formula; functional; shortest C-W distance (adsorbate C, surface W) [Å]; max. C-C bond length (adsorbate) [Å]; max. C-H bond length (adsorbate) [Å]
CHCCHCHC adsorbate on W(110); rev-vdW-DF2; 2.03; 1.44; 1.10